## V₆CuCo in Pm-3
SevenNet-l3i5 (machine-learned potential) results
longitudinal acoustic velocity (polycrystalline average): 6.228 km/s
transverse sound velocity vt of the polycrystalline aggregate: 2.889 km/s
θD from elastic constants: 415.0 K

## FePt₃ in R-3m, in the MoPt₃ lattice
r2SCAN meta-GGA results
longitudinal acoustic velocity (polycrystalline average): 3.960 km/s
transverse sound velocity vt of the polycrystalline aggregate: 1.876 km/s
θD from elastic constants: 253.2 K

## GdCr2Ge2 in I4/mmm
HSE06 hybrid DFT results
longitudinal acoustic velocity (polycrystalline average): 4.803 km/s
transverse sound velocity vt of the polycrystalline aggregate: 2.848 km/s
θD from elastic constants: 353.0 K

## NbW₂ in Fd-3m
PET-MAD-S 1.6 (machine-learned potential) results
longitudinal acoustic velocity (polycrystalline average): 5.051 km/s
transverse sound velocity vt of the polycrystalline aggregate: 2.744 km/s
θD from elastic constants: 352.6 K

## Mn₅Al₆ in Immm
GGA-PBEsol results
longitudinal acoustic velocity (polycrystalline average): 6.315 km/s
transverse sound velocity vt of the polycrystalline aggregate: 3.260 km/s
θD from elastic constants: 458.2 K

## NiZnC₆N₆ in Fm-3m
MACE-MPA-0 (machine-learned potential) results
longitudinal acoustic velocity (polycrystalline average): 6.756 km/s
transverse sound velocity vt of the polycrystalline aggregate: 2.747 km/s
θD from elastic constants: 343.2 K

## DyLi₂Pb in Fm-3m
MACE-MPA-0 (machine-learned potential) results
longitudinal acoustic velocity (polycrystalline average): 2.790 km/s
transverse sound velocity vt of the polycrystalline aggregate: 1.838 km/s
θD from elastic constants: 221.0 K

## MnTiSb₂ in P-3m1
r2SCAN meta-GGA results
longitudinal acoustic velocity (polycrystalline average): 4.443 km/s
transverse sound velocity vt of the polycrystalline aggregate: 2.570 km/s
θD from elastic constants: 303.8 K